We ran hybrid DFT (HSE06) on L12 MnNi3 [Pm-3m] (-2% uniaxial strain along [001]) (remark: without LO-TO splitting) and found that its highest zone-center phonon frequency is 296 cm-1.